First-principles data

With B3LYP, we obtain for orthorhombic GdFeO3 (remark: the highest polar mode's) a zone-center transverse-optic mode frequency ω_TO of 526 cm^-1.